Calculated properties

Compound  Symmetry  Functional  D(E) averaged from about 0.4 eV below to about 0.4 eV above EF [states/eV per atom]
VTi3C3  No. 63  MS0  0.418